DFT (r2SCAN) predicts that a Zn atom (bonded to 4 O; 1.87 Å from the defect) at an O vacancy (charge +2; the missing O was bonded to 2 Ga and 1 Zn; nearest metals Ga at 1.9 Å, Zn at 1.9 Å, Ga at 2.0 Å, Zn at 3.2 Å and Zn at 3.3 Å) in amorphous InGaZnO4 generated with a cooling rate of 3 K/ps (remark: not checked against measurements; a learned potential made the glass; without the cell's charged background, about 0.2 eV higher per unit of positive charge; with the core hole its sign may differ) has an initial-state Zn 1s core-level binding energy shift relative to the Zn average in the defect-free film of -0.18 eV and an initial-state Zn 1s core-level binding energy shift relative to the same atom in the defect-free structure of -0.34 eV.